[HSE] NiAl4 intermetallic in I4/mmm, tetragonal, (110) face, 3.9 Å film (remark: doubtful: it includes the strain energy of another functional's geometry): surface energy = 1.41 J/m2
[r2SCAN+rVV10] GeSb2Se4 in Cm: lattice constant a = 6.904 Å, lattice constant b = 3.988 Å, lattice constant c = 13.41 Å, density = 5.770 g/cm³, mean distance to the nearest neighbour = 2.767 Å, mean distance from Sb to its 6 nearest neighbours = 2.886 Å